{"compound": "CaPt2", "space_group": "P63/mmc", "method": "r²SCAN", "E_form [eV atom⁻¹]": -0.96}
{"compound": "MnHF", "space_group": "Pmn2_1", "method": "r²SCAN", "ρ [g cm⁻³]": 3.73, "energy above the lowest-energy combination of other phases [meV per atom]": 67, "cohesive energy [eV atom⁻¹]": 3.55}
{"compound": "Sm7Tl6Si2", "space_group": "Cmmm", "method": "GGA-PBEsol", "f → unoccupied band transition energy within Hubbard-I [eV]": 5.6}
{"compound": "KNa2BiF6", "space_group": "R3", "method": "r2SCAN+rVV10", "E_form [eV atom⁻¹]": -2.84}
{"compound": "K2CN2", "space_group": "C2/m", "method": "r2SCAN+rVV10", "cell volume per atom [Å³ per atom]": 17.5}
{"compound": "LiMgSn", "space_group": "F-43m", "method": "GGA-PBE", "net magnetic moment μ [μB per atom]": 0.00}
{"compound": "Sc3MnC4", "space_group": "Immm", "method": "r²SCAN", "net magnetic moment μ [μB per atom]": 0.00}
{"compound": "Rb2Mn2HCl5", "space_group": "P4/mmm", "method": "r2SCAN+U", "largest local moment [μ_B]": 3.88, "μ_0M_s [T]": 0.00, "ferromagnetic stabilization energy relative to the lowest competing magnetic order [meV per magnetic atom]": -31}
{"compound": "Ba2LaBiO6", "space_group": "P2_1/c", "method": "r²SCAN", "net magnetic moment μ [μB per atom]": 0.00}
{"compound": "Na2NiMnO4", "space_group": "Imma", "method": "r²SCAN", "calculated smallest direct band-gap energy E_g,dir [eV]": 1.04}
{"compound": "LiLuCd2", "space_group": "Fm-3m", "method": "r²SCAN", "E_form [eV atom⁻¹]": -0.23}
{"compound": "N2IO6Br", "space_group": "P1", "method": "HSE", "calculated bandgap [eV]": 3.09}
{"compound": "Ti9Sn2B2S6", "space_group": "P-6m2", "method": "GGA-PBE", "net magnetic moment μ [μB per atom]": 0.00}
{"compound": "Sc2ClF5", "space_group": "Imm2", "method": "r2SCAN+rVV10", "ρ [g cm⁻³]": 2.87, "energy above the lowest-energy combination of other phases [meV per atom]": 26, "cohesive energy [eV atom⁻¹]": 5.73}
{"compound": "RbAgTiF6", "space_group": "P312", "method": "r²SCAN", "calculated bandgap [eV]": 2.98}
{"compound": "CdS2O7", "space_group": "P21", "method": "r²SCAN", "E_form [eV atom⁻¹]": -1.41}